{"compound": "Se₅Te", "space_group": "C2, no. 5", "method": "HSE06 + SOC", "S_undoped(600 K) [μV/K]": -133, "S_undoped(900 K) [μV/K]": 32}